DFT results

Compound; System; Method; Remark; Core-level Sr 3d binding-energy shift (relative to the perfect crystal) [eV]; Initial-state part of the Sr 3d shift (relative to the perfect crystal) [eV]; Final-state (screening) part of the Sr 3d shift (relative to the perfect crystal) [eV]
antiferrodistortive strontium titanate; (Hᵢ–Mg_Ti) defect complex, charge -1, atom: Sr with 1 H at 2.43 Å and 12 O at 2.57 to 3.00 Å, 2.4 Å from the defect; r2SCAN ΔSCF; such values missed their lab check, which had only other elements; -0.03; 0.01; -0.04